| Crystal | Symmetry | Theory | Result |
|---|---|---|---|
| potassium tungsten chloride (KW3Cl9) | P-31m, No. 162 | r²SCAN+U shifted to the HSE06 gap | zero-frequency electronic refractive index 2.19; high-frequency dielectric constant 4.80; refractive index at 589 nm 2.38; optical birefringence (λ → ∞) 0.052; birefringence at 589 nm 0.243; photon energy hν at the 1 per micron onset of direct absorption 1.59 eV |
| CsBiGeO4 | P21/m, No. 11 | r²SCAN shifted to the HSE06 gap + SOC | n (E ∥ c, λ = 589 nm) 1.87; index of refraction along b at a wavelength of 589 nm 1.89; refractive index along a* (λ = 589 nm) 1.94 |
| Sc2Se2S | C2/m, No. 12 | r²SCAN | elastic stiffness constant C11 109 GPa; elastic stiffness constant C12 28.5 GPa; elastic stiffness constant C13 27.4 GPa; elastic stiffness constant C22 113 GPa; elastic stiffness constant C23 31.3 GPa; elastic stiffness constant C33 99.1 GPa |
| Rb6Te2O9 | C2/c, No. 15 | r²SCAN | E_form -1.56 eV atom⁻¹ |